DFT results

## isolated neutral He–Be atom pair, collision: head-on, energy: CM frame, electronic state: lowest found
scalar-relativistic r²SCAN results
remark: not checked against measurements
internuclear separation at closest approach for E = 1 eV: 1.709 angstrom
internuclear separation at closest approach for E = 3 eV: 1.141 angstrom
internuclear separation at closest approach for E = 10 eV: 0.789 angstrom
internuclear separation at closest approach for E = 30 eV: 0.564 angstrom
internuclear separation at closest approach for E = 100 eV: 0.3458 angstrom
internuclear separation at closest approach for E = 300 eV: 0.1826 angstrom

## an O vacancy near the interface of SiO2 on Si(001), 0.0 Å into the Si from interface 1, total charge 0, reaction: Si-Si + HF → Si-F + H-Si
r²SCAN+rVV10 results
remark: one path at one site in one model; an end point may not be fully relaxed; the path dips below its start; the path dips below its end; the reactants have a lower arrangement; not checked against measurements
EFS − EIS: -0.18 eV

## parallel-plate capacitor of wurtzite-type Al0.67Sc0.33N(0001) with both Al(111) plates grounded, 8 cation planes thick, ordered alloy with zigzag chains of the rarer cation, fcc Al strained to fit the film, abrupt single-domain model, with 1 N removed and 1 O added for each outermost cation at its top interface, polarized toward the top interface
PBEsol with a finer k-mesh on r²SCAN+rVV10 geometries results
remark: the same calculation in HSE06 missed its lab check; an electrode reconstructed; carriers spilled into the film in r2SCAN+rVV10, so barriers and fields reflect a pinned band edge, not the interface
electron injection barrier at the electrode from which the polarization points away: 0.51 eV
electron barrier height for polarization directed toward the interface: -0.45 eV
φBp at the interface where P points from the electrode into the film: 2.01 eV
hole SBH at the interface on the head side of the polarization vector: 2.97 eV

## surface reaction PF2_ads → PF_ads + F_ads on NiSi(010) terminated by both Ni and Si atoms (axis convention b < a < c)
harmonic transition-state theory on RPBE//rev-vdW-DF2 results
log10(kf/s⁻¹) at 200 °C: 10.2
log10(kf/s⁻¹) at 300 °C: 10.6
log10(kf/s⁻¹) at 400 °C: 10.9
log10 of the site-normalized backward rate constant in s⁻¹ at unit coverages, 300 °C: -0.8